Computed values

Within HSE06, a C vacancy near the interface of SiO2 on 4H-SiC(11-20) (0.8 Å into the 4H-SiC from interface 2, at a site bonded to 1 O + 3 Si) (remark: one site in one model; the defect moves or rebonds away from this site) is found to have a net spin polarization N↑ − N↓ in charge state +1 of 1 μ_B, a shortest O-Si internuclear distance across the vacancy with the defect in charge state +1 of 1.80 Å and a peak single-atom spin from Hirshfeld population analysis, on Si, in the +1 charge state of 0.52 μ_B.

Within HSE06, Mg substituting for In in free-standing monolayer InSe (remark: such sites, shapes and spins missed their lab check) is found to have a net spin polarization N_↑ − N_↓ in the -1 charge state of 0.0 μ_B, a shortest Mg–Se bond length, charge state -1 of 2.59 Å and a Mg Bader charge, charge state -1 of 1.57 e.

vanadium on W's site beside O on Se's site in free-standing monolayer 2H-WSe2 was studied in HSE06 (remark: such sites, shapes and spins missed their lab check), where its net spin polarization N_↑ − N_↓ in the +1 charge state equals 2 μ_B, its shortest V–O bond length, charge state +1 equals 2.01 Å, its V Bader charge, charge state +1 equals 1.41 e, its shortest O–V bond length, charge state +1 equals 2.01 Å, its O Bader charge, charge state +1 equals -1.18 e and its net spin polarization N_↑ − N_↓ in the 0 charge state equals 1 μ_B.

an O vacancy with added H and F near the interface of amorphous Al2O3 on amorphous InGaZn4O7 (0.2 Å into the amorphous Al2O3 from interface 1) was studied in HSE06 (remark: one site in one model), where its net spin polarization N↑ − N↓ in charge state 0 equals 0.00 μ_B.

Within HSE06, a Si vacancy near the interface of coherently strained Si0.5Ge0.5 on a Si(001) substrate (0.7 Å into Si0.5Ge0.5 from interface no. 1, site having 2 Ge and 2 Si atoms as bonding partners) (remark: one site in one model) is found to have a net spin polarization N↑ − N↓ in charge state -2 of 0.00 μ_B and a minimum Si–Si distance across the vacancy (q = -2) of 2.67 Å.

a dangling Si orbital (three Si back-bond partners) close to the boundary between a nitrided SiO2 dielectric and (001)-oriented Si (distance from interface 1 into the Si: 1.4 Å) was studied in HSE06 (remark: one site in one model), where its net spin polarization N↑ − N↓ in charge state +1 equals 0.00 μ_B, its distance from the Si atom to its nearest bonded neighbour, Si, charge state +1 equals 2.282 Å and its IAO partial charge on Si (charge state +1) equals 0.23 e.

Cu on Pd's site in free-standing monolayer PdSe2 (pentagonal) was studied in HSE06 (remark: such sites, shapes and spins missed their lab check), where its net spin polarization N_↑ − N_↓ in the -1 charge state equals 0.0 μ_B, its shortest Cu–Se bond length, charge state -1 equals 2.43 Å and its Cu Bader charge, charge state -1 equals 0.42 e.

Within HSE06, oxygen interstitial close to the amorphous HfO2/amorphous InGaZnO4 interface (1.8 Å into the amorphous HfO2 from interface 1, bonded to 3 Hf at charge +2, bonded to 1 Ga + 2 Hf + 1 In at charge -2) (remark: one site in one model; the defect moves or rebonds away from this site) is found to have a net spin polarization N↑ − N↓ in charge state 0 of 0.00 μ_B, a shortest interatomic distance from the O atom to a bonded neighbour, Hf, charge state 0 of 2.076 Å and an IAO partial charge on O (charge state 0) of -0.80 e.

the oxygen vacancy with 2 adjacent Hf replaced by 2 La near the interface between amorphous HfO2 and amorphous In2O3 (in the amorphous HfO2, 5.4 Å away from interface 1) was studied in HSE06 (remark: one site in one model), where its net spin polarization N↑ − N↓ in charge state 0 equals 0.00 μ_B.

an O vacancy near the interface of HfO2/SiO2 on Si(110) (1.6 Å into the amorphous SiO2 from interface 2, the first interface of SiO2 with HfO2, at a site bonded to 2 Si) was studied in HSE06 (remark: one site in one model), where its net spin polarization N↑ − N↓ in charge state +1 equals 1 μ_B, its minimum Si–Si distance across the vacancy (q = +1) equals 4.12 Å and its peak single-atom spin from Hirshfeld population analysis, on Si, in the +1 charge state equals 0.66 μ_B.

an N vacancy near the Si3N4/polar-GaN interfaces (1.4 Å inside the a-Si3N4 layer, measured from interface 2 with the N-face (000-1) of GaN, site bonded to 3 Si atoms) was studied in HSE06 (remark: one site in one model), where its net spin polarization N↑ − N↓ in charge state -1 equals 0.00 μ_B and its minimum Si–Si distance across the vacancy (q = -1) equals 2.38 Å.

H interstitial near the m-HfO2(001)/a-SiO2 interface (amorphous SiO2 layer, 0.5 Å away from interface 1, bonded to 1 oxygen when the charge is +1 and to 2 hafnium when it is -1) was studied in HSE06 (remark: one site in one model; its depth differs with its charge), where its net spin polarization N↑ − N↓ in charge state -1 equals 0.00 μ_B, its shortest interatomic distance from the H atom to a bonded neighbour, Hf, charge state -1 equals 1.964 Å and its IAO partial charge on H (charge state -1) equals -0.27 e.

Within HSE06, a Ge dangling bond (backed by three Ge) near the interface of GeO2 on Ge(001) (model 2) (0.0 Å into the Ge from interface 2) (remark: one site in one model) is found to have a net spin polarization N↑ − N↓ in charge state 0 of 1 μ_B, a distance from the Ge atom to its nearest bonded neighbour, Ge, charge state 0 of 2.496 Å, an IAO partial charge on Ge (charge state 0) of 0.04 e and a peak single-atom spin from Hirshfeld population analysis, on Ge, in the 0 charge state of 0.49 μ_B.

Within HSE06, oxygen occupying one sulfur site in a single layer of 2H-MoS2 in vacuum with both in-plane lattice constants reduced by 2% (remark: such sites, shapes and spins missed their lab check) is found to have a net spin polarization N_↑ − N_↓ in the 0 charge state of 0.0 μ_B, a shortest O–Mo bond length, charge state 0 of 2.03 Å and an O Bader charge, charge state 0 of -1.07 e.

Within HSE06, interstitial N inside the layer in free-standing monolayer ZrNCl (β) (remark: such sites, shapes and spins missed their lab check) is found to have a net spin polarization N_↑ − N_↓ in the +2 charge state of 1 μ_B, a net spin polarization N_↑ − N_↓ in the +1 charge state of 0.0 μ_B, a net spin polarization N_↑ − N_↓ in the 0 charge state of 1 μ_B and a net spin polarization N_↑ − N_↓ in the -1 charge state of 0.0 μ_B.

Within HSE06, P on In's site near the interface of HfO2 on In-terminated InP(001) (3.6 Å into the InP from interface 1, the upper cation-terminated (001) face of InP against HfO2, at a site bonded to 4 P) (remark: one site in one model) is found to have a net spin polarization N↑ − N↓ in charge state 0 of 0.00 μ_B, a distance from the P atom to its nearest bonded neighbour, P, charge state 0 of 2.264 Å and an IAO partial charge on P (charge state 0) of 0.18 e.

Within HSE06, an O vacancy with added H near the interface of amorphous Al2O3 on amorphous InGa3Zn2O8 (2.6 Å into the amorphous InGa3Zn2O8 from interface 1) (remark: one site in one model; the passivant doesn't stay bonded at the defect) is found to have a net spin polarization N↑ − N↓ in charge state +3 of 0.00 μ_B, a shortest interatomic distance from the H atom to a bonded neighbour, O, charge state +3 of 0.968 Å and an IAO partial charge on H (charge state +3) of 0.38 e.

Fe substitutional at the Hf site of freestanding single-layer 1T-HfS2 was studied in HSE06 (remark: such sites, shapes and spins missed their lab check), where its net spin polarization N_↑ − N_↓ in the 0 charge state equals 4 μ_B, its shortest Fe–S bond length, charge state 0 equals 2.37 Å, its Fe Bader charge, charge state 0 equals 1.35 e, its net spin polarization N_↑ − N_↓ in the -1 charge state equals 5 μ_B, its shortest Fe–S bond length, charge state -1 equals 2.50 Å and its Fe Bader charge, charge state -1 equals 1.43 e.

Within HSE06, an O vacancy–NH complex near the amorphous SiO2/amorphous InGaZnO4 interface (model 2) (in the amorphous InGaZnO4, 6.6 Å away from interface 1) (remark: one site in one model; the passivant doesn't stay bonded at the defect) is found to have a net spin polarization N↑ − N↓ in charge state 0 of 0.00 μ_B.

Within HSE06, oxygen-vacancy–nitrogen complex near the interface of an amorphous Al2O3 film on amorphous In3GaZn2O8 (in the amorphous In3GaZn2O8, 6.7 Å away from interface 2) (remark: one site in one model) is found to have a net spin polarization N↑ − N↓ in charge state +3 of 2 μ_B, a shortest interatomic distance from the N atom to a bonded neighbour, O, charge state +3 of 1.222 Å, an IAO partial charge on N (charge state +3) of -0.18 e and a peak single-atom spin from Hirshfeld population analysis, on N, in the +3 charge state of 1.01 μ_B.

V_O+NH near the interface of amorphous Al2O3 on amorphous InGaZnO4 (in the amorphous Al2O3, 0.6 Å away from interface 1) was studied in HSE06 (remark: one site in one model; the passivant doesn't stay bonded at the defect), where its net spin polarization N↑ − N↓ in charge state +2 equals 0.00 μ_B.

oxygen-vacancy–nitrogen complex near the interface of an amorphous HfO2 film on amorphous InGaZn4O7 (in the amorphous HfO2, 1.0 Å away from interface 1) was studied in HSE06 (remark: one site in one model), where its net spin polarization N↑ − N↓ in charge state -1 equals 0.00 μ_B, its shortest interatomic distance from the N atom to a bonded neighbour, Zn, charge state -1 equals 1.885 Å and its IAO partial charge on N (charge state -1) equals -1.11 e.

monolayer 1T-SnSe2 (free-standing) containing OH_Se was studied in HSE06 (remark: such sites, shapes and spins missed their lab check), where its net spin polarization N_↑ − N_↓ in the +1 charge state equals 0.0 μ_B.

Within HSE06, a threefold-coordinated Ge with two Si and one Ge neighbours and an unpaired dangling bond, near SiO2 on relaxed Si0.75Ge0.25(001) (distance from interface 1 into the Si0.75Ge0.25: 0.9 Å) (remark: one site in one model) is found to have a net spin polarization N↑ − N↓ in charge state -1 of 0.00 μ_B, a shortest interatomic distance from the Ge atom to a bonded neighbour, Si, charge state -1 of 2.45 Å and an IAO partial charge on Ge (charge state -1) of -0.31 e.

Within HSE06, S monovacancy in a freestanding 1T-phase PtS2 monolayer (remark: the spin is unsure; such sites, shapes and spins missed their lab check) is found to have a net spin polarization N_↑ − N_↓ in the -2 charge state of 2 μ_B.

free-standing 2H-MoTe2 monolayer with Mo at the Te site was studied in HSE06 (remark: such sites, shapes and spins missed their lab check), where its net spin polarization N_↑ − N_↓ in the +2 charge state equals 0.0 μ_B, its net spin polarization N_↑ − N_↓ in the +1 charge state equals 1 μ_B, its net spin polarization N_↑ − N_↓ in the 0 charge state equals 0.0 μ_B and its net spin polarization N_↑ − N_↓ in the -1 charge state equals 1 μ_B.

Within HSE06-D3(BJ) on r2SCAN+rVV10 geometries, a single hydrogen atom on a perfect, unsupported hexagonal SiO2 double layer (at its deepest site) is found to have a net spin magnetisation of 1 μ_B and a calculated Γ–Γ electronic gap with 84 membrane atoms per supercell of 6.22 eV.

hydrogen interstitial close to the amorphous Al2O3/amorphous SiO2 interface (amorphous Al2O3 layer, 2.5 Å away from interface 2, bonded to 1 oxygen when the charge is +1 and to 2 aluminum when it is -1) was studied in HSE06 (remark: one site in one model), where its net spin polarization N↑ − N↓ in charge state 0 equals 1 μ_B, its shortest interatomic distance from the H atom to a bonded neighbour, O, charge state 0 equals 1.284 Å, its IAO partial charge on H (charge state 0) equals 0.09 e and its peak single-atom spin from Hirshfeld population analysis, on H, in the 0 charge state equals 0.25 μ_B.

Within HSE06, Mg atom occupying the B lattice site of a freestanding h-BN single layer (remark: such sites, shapes and spins missed their lab check) is found to have a net spin polarization N_↑ − N_↓ in the -1 charge state of 0.0 μ_B, a shortest Mg–N bond length, charge state -1 of 1.89 Å and a Mg Bader charge, charge state -1 of 1.68 e.

CH3 substituting for S in freestanding monolayer 2H-WS2 was studied in HSE06 (remark: the same atoms are lower as another defect; such sites, shapes and spins missed their lab check), where its net spin polarization N_↑ − N_↓ in the +1 charge state equals 0.0 μ_B, its net spin polarization N_↑ − N_↓ in the 0 charge state equals 1 μ_B and its net spin polarization N_↑ − N_↓ in the -1 charge state equals 0.0 μ_B.

a vacant oxygen site near the boundary between amorphous SiO2 and the (-201) face of β-phase Ga2O3 (1.4 Å from interface 1 in a-SiO2, coordinated by 2 Si) was studied in HSE06 (remark: one site in one model), where its net spin polarization N↑ − N↓ in charge state +2 equals 0.00 μ_B and its minimum Si–Si distance across the vacancy (q = +2) equals 6.10 Å.

Within HSE06, F_Se point defect in 1L Janus MoSSe (2H), free-standing (remark: such sites, shapes and spins missed their lab check) is found to have a net spin polarization N_↑ − N_↓ in the +1 charge state of 0.0 μ_B, a shortest F–Mo bond length, charge state +1 of 2.19 Å, a F Bader charge, charge state +1 of -0.73 e, a net spin polarization N_↑ − N_↓ in the 0 charge state of 1 μ_B, a shortest F–Mo bond length, charge state 0 of 2.13 Å and a F Bader charge, charge state 0 of -0.75 e.